{"formula": "Ra3Co2O7", "sg": "P2/c", "xc": "HSE", "calculated bandgap [eV]": 1.35}
{"formula": "Y7Mn8ScTe8O48", "sg": "P-1", "xc": "r2SCAN+U", "compression modulus [GPa]": 152}
{"formula": "FeGaMnO4", "sg": "Imma", "xc": "r2SCAN+U", "volume [Å³/atom]": 10.9}
{"formula": "SbSeY2", "sg": "R-3m", "xc": "r²SCAN", "rigidity modulus [GPa]": 44, "elastic modulus (E) [GPa]": 109}
{"formula": "BaSe2Tl2", "sg": "R-3m", "xc": "r2SCAN+rVV10", "ρ [g/cc]": 7.02, "decomposition energy (negative if stable) [meV per atom]": 7, "cohesive energy (E_coh) [eV/atom]": 3.68}
{"formula": "CHf2N4", "sg": "P-3m1", "xc": "the study of doping limits (r2SCAN, against HSE06's band edges)", "n-type pinning energy below the CBM [eV]": 0.56, "p-type doping limit above the VBM [eV]": 0.70}
{"formula": "Al2FeZr6", "sg": "P-62m", "case": "(10-10) surface plane, no spin", "xc": "GGA-PBEsol", "work function φ [eV]": 3.97}
{"formula": "SbTbTe3", "sg": "R3m", "xc": "HSE", "remark": "4f levels left out", "calculated smallest direct band-gap energy E_g,dir [eV]": 1.11, "calculated band gap in the presence of spin-orbit coupling [eV]": 0.61}